CsBaPO4 in P2_1/m
functional: r2SCAN shifted to the HSE06 gap
n∞: 1.62
ion-clamped dielectric constant: 2.61
refractive index at 589 nm: 1.63
long-wavelength Δn: 0.016
double refraction for 589 nm light: 0.017
Abbe value: 63

CaScGa2Al2 in P-3m1
functional: r²SCAN
main component Vzz of the EFG tensor at Al: 2.36 ×10²¹ V/m²
η of the EFG at Al: 0.00
absolute value of the nuclear quadrupole coupling constant of aluminum: 8.35 MHz
Al NQR frequency ν_NQR (highest line): 2.51 MHz

Ba2In3Bi2 in C2/m
functional: r2SCAN+rVV10
main component Vzz of the EFG tensor at Ba: 1.89 ×10²¹ V/m²
η of the EFG at Ba: 0.14
absolute value of the nuclear quadrupole coupling constant of barium: 10.8 MHz
Ba NQR frequency ν_NQR (highest line): 5.42 MHz
main component Vzz of the EFG tensor at Bi: 48.9 ×10²¹ V/m²
η of the EFG at Bi: 0.58

ordered SrTe0.25S0.75 in R-3m
functional: r2SCAN+rVV10
elastic constant C11: 88.8 GPa
elastic constant C12: 24.8 GPa
elastic constant C13: 33.0 GPa
elastic constant C33: 80.8 GPa
elastic constant C44: 41.0 GPa
elastic constant C14: -11.1 GPa

ZrTiPdIn in P4mm
functional: r²SCAN
mean-field ordering temperature: 233 K
θCW: 233 K
spin-wave bandwidth: 322 meV

TaNbC2 in R3m
functional: r²SCAN
main component Vzz of the EFG tensor at Ta: -10.3 ×10²¹ V/m²
η of the EFG at Ta: 0.00
absolute value of the nuclear quadrupole coupling constant of tantalum: 791 MHz
Ta NQR frequency ν_NQR (highest line): 169 MHz
main component Vzz of the EFG tensor at Nb: -4.80 ×10²¹ V/m²
η of the EFG at Nb: 0.00

LaPdAlN in P4/nmm
functional: r²SCAN
ε″ (interband, 3 eV): 6.1
ε″ (interband, 5 eV): 6.7

Cs2MnAuS4 in Amm2
functional: r2SCAN+rVV10
heat of formation: -0.88 eV/atom

Bi2O(PO4) in C2/c
functional: r²SCAN
occupation n_2p per O atom: 5.0
occupied O 2p band center relative to the valence band maximum: -4.26 eV

Rb3Ce3CdS8 in R-3m
functional: r2SCAN+rVV10
cell volume per atom: 29.4 Å3/atom

Hf3ZrN in Immm
functional: r²SCAN
ħω_p (intraband, unscreened): 3.29 eV
lowest-energy plasmon: 17.05 eV
plasmonic quality factor −ε1/ε2 at 633 nm: 0.15
solar absorptance αs (opaque): 42 %
luminous transmittance of a 10 nm thick film: 27 %
spectral extent of optical hyperbolicity: 0.00 eV

CaMgAg2Sb2 in Pm
functional: r²SCAN
calculated Eg (with SOC): 0.00 eV

YZr3Rh4 in R-3m
functional: r²SCAN
D(EF): 0.47 per eV per atom

Sc4BiSe2 in Cmcm
functional: r²SCAN
real part of the dielectric function at 633 nm: -0.94
imaginary permittivity ε″ at 633 nm: 12

RbFePaO4 in Imma
functional: r2SCAN+U
DOS effective mass md* of the conduction band: 6.4 m0
electron effective density of states (Nc) at 300 K: 4e+20 cm⁻³
splitting between the lowest CB and the next like-spin CB: 0.00 eV
effective mass (holes): 37 m0
hole DOS effective mass: 28 m0
effective DOS Nv (T = 300 K): 3.8e+21 cm⁻³

YSeS in Immm
functional: r²SCAN
main component Vzz of the EFG tensor at Y: 2.44 ×10²¹ V/m²
η of the EFG at Y: 0.11
main component Vzz of the EFG tensor at Se: 57.2 ×10²¹ V/m²
η of the EFG at Se: 0.06
main component Vzz of the EFG tensor at S: -1.40 ×10²¹ V/m²
η of the EFG at S: 0.52

ordered Fe3Ga0.2Al0.8 in P4/mmm
functional: r²SCAN
cell volume per atom: 12.1 Å3/atom

K2ReO4 in C2/m
functional: r²SCAN
calculated bandgap: 1.14 eV

Ba3PdSb2 in Pnma
functional: r2SCAN+rVV10
convex hull distance ΔE_hull: 0.0 meV per atom
cohesive energy: 3.95 eV/atom
calculated density: 5.89 g/cm³
ΔEf with SOC: -1.168 eV/atom

LaPtSi in P2_13
functional: r²SCAN
D(EF): 0.46 per eV per atom

NaCO2Br in C2/m
functional: r²SCAN
convex hull distance ΔE_hull: 34 meV per atom
cohesive energy: 4.65 eV/atom
calculated density: 2.34 g/cm³

TlAuVCl6 in P1
functional: r2SCAN+U+rVV10
net magnetization: 0.11 μB per atom

ordered SnSe1.5S0.5 in Pm
functional: r2SCAN+rVV10
bulk modulus B0: 33 GPa

LaAg2Zn9 in R-3m
functional: r²SCAN
D(EF): 0.23 per eV per atom

Ni6Cu2Ga in P4_2/mnm
functional: r²SCAN
average Bader volume of Ni: 11.0 Å^3
average Bader volume of Cu: 10.7 Å^3
average Bader volume of Ga: 11.2 Å^3

Pd5Zn2Al in I4/mmm
functional: r²SCAN
main component Vzz of the EFG tensor at Zn: -1.12 ×10²¹ V/m²
η of the EFG at Zn: 0.00
absolute value of the nuclear quadrupole coupling constant of zinc: 3.29 MHz
Zn NQR frequency ν_NQR (highest line): 0.987 MHz
main component Vzz of the EFG tensor at Al: -0.34 ×10²¹ V/m²
η of the EFG at Al: 0.00

Ta3Se2S4 in P3m1
functional: r2SCAN+rVV10
Ta–S nearest-neighbor distance: 2.48 angstrom
Ta–Se nearest-neighbor distance: 2.58 angstrom

Sc5Rh6Sn in Cmmm
functional: r²SCAN
real part of the dielectric function at 633 nm: -2.1
imaginary permittivity ε″ at 633 nm: 13

Ba3Pd7Sn2 in R-3m
functional: r²SCAN
lightness (L*): 77
redness (a*): 0.00
yellowness (b*): 3
chroma (C*ab): 3

Tl4SrU3O12 in Im-3m
functional: HSE
calculated Eg (with SOC): 2.85 eV

CaMg(HAsO4)2·2H2O in P-1
functional: r2SCAN+rVV10
average Bader volume of Ca: 11.9 Å^3
average Bader volume of Mg: 4.7 Å^3
average Bader volume of H: 1.8 Å^3
average Bader volume of As: 7.6 Å^3
average Bader volume of O: 16.5 Å^3

MoCrGaC in P-6m2
functional: r²SCAN
real part of the dielectric function at 633 nm: 4.6
imaginary permittivity ε″ at 633 nm: 19